Calculated properties

We ran AM05 on Ta₂PSbS₂ (Cm, No. 8) (shear strain of +0.75% between the [010] and [100] directions) and found that its DOS within ~0.2 eV of EF is 0.369 states/eV per atom, its strain-induced change in total energy is 0.200 meV atom⁻¹ and its shear stress is 0.467 GPa.
We ran r²SCAN on WNiAl3 (I4mm) (at 10 GPa) and found that its DOS within ~0.2 eV of EF is 0.563 states/eV per atom.